Simulation summary

Y3Cu2Zn7 [R-3m] was studied in r2SCAN, where its calculated band gap equals 0.00 eV.
Within HSE06, K3GeF7 [P4/mbm] is found to have a calculated E_g (direct) of 7.20 eV and a calculated E_gap with SO coupling of 7.18 eV.